## SrHfO3-based perovskite alloy with 1 Zn on the Hf sublattice and 2 La on the Sr sublattice per 8 formula units, lowest arrangement found, stress-free, space group P1, pseudocubic axes a ≤ b ≤ c
r2SCAN+rVV10 results
remark: not checked against measurements
unit cell parameter a: 4.062 Å
lattice parameter b: 4.067 Å
lattice constant c: 4.069 Å
V/Z: 67.22 Å3
mean metal–anion–metal bridging angle between octahedra: 155.1 degrees
largest departure of a unit-cell angle from 90°: 0.5 degrees

## gas-phase ligand exchange CrO2Cl2 + Al(N(CH3)2)3 → CrO2(N(CH3)2)Cl + Al(N(CH3)2)2Cl
r2SCAN-D4//ωB97X-D3(BJ) results
remark: not checked against measurements; part of the path wasn't followed, so the barrier may be higher
ΔH‡(298 K) relative to separated reactants on the singlet surface: -47.5 kJ/mol